1. Si7C [P3m1, trigonal], +1.6% uniaxial deformation along [11-20], cell otherwise fixed: r²SCAN electronic density of states at the Fermi level N(EF) 0.050 states/eV per atom
2. IrAl5 [R-3c], +0.8% biaxial strain in the (0001) plane: GGA-PBEsol a 4.709 Å, c-axis length 28.18 Å, mass per unit volume 6.023 g/cm³, mean nearest-neighbour distance 2.702 Å, minimum first-shell coordination distance d_min of Ir 2.720 Å, longest Ir–neighbour distance in the first coordination sphere 2.814 Å
3. BaSrHfSnO6 [P42/mmc, tetragonal]: MACE-MPA-0 (machine-learned potential) enthalpy of formation -2.93 eV per atom
4. Ru4SiPd [P-6m2, hexagonal]: SevenNet-l3i5 (machine-learned potential) cell volume per atom 14.0 A^3/atom
5. Sc2InN3 [C2/m]: LDA conduction-band effective mass 0.41 m_e
6. ZrCl3 [P63/mcm, hexagonal], ε_biax = -1.2% in the (10-10) plane: rev-vdW-DF2 (remark: doubtful: the average over energy may be far from the value at the Fermi level itself, and can even change the other way) density of states within about 0.2 eV of the Fermi energy 0.377 states/eV per atom
7. SnHfO4 [Pnc2, orthorhombic]: SevenNet-0 (machine-learned potential) cell volume per atom 12.4 A^3/atom
8. Sr2HfSnO6 [P4/mbm]: SevenNet-l3i5 (machine-learned potential) cell volume per atom 13.8 A^3/atom
9. Zr2V3W4Mo [Cmm2]: rev-vdW-DF2 theoretical electronic band gap 0.00 eV
10. PdAuAg2 [Pmm2, orthorhombic], ε_biax = -2% in the (001) plane: PET-MAD-S 1.6 (machine-learned potential) E_strained − E_unstrained 7.022 meV atom⁻¹, mean in-plane stress σ∥ (positive = tensile) -3.448 GPa
11. PbAl2SnO6 [Fm-3m, cubic]: AM05 density of states within about 0.2 eV of the Fermi energy 0.476 states/eV per atom
12. PtAg3 [Pnnm]: EAM (force field) (remark: without LO-TO splitting) ω_max(Γ) 204 cm⁻¹
13. YMoPt2 [Amm2, orthorhombic]: SevenNet-0 (machine-learned potential) (remark: doubtful: it relaxed to a cell whose proportions differ from the given one's by over 8%) cell volume per atom 18.7 A^3/atom
14. HgCdSeTe [Pm, monoclinic]: Stillinger-Weber (force field) energy relative to the ordered Pmm2 structure 0.357 meV atom⁻¹
15. cubic BaTiO3 [Pm-3m]: r²SCAN conduction-band effective mass 0.64 m_e [expt.: BaTiO3 (phase not stated): electron mass 10 m_e (smallest effective mass, slightly oxygen-deficient)]
16. InGaSTe2, freestanding sheet: GGA-PBEsol (remark: without LO-TO splitting) ω_max(Γ) 274 cm⁻¹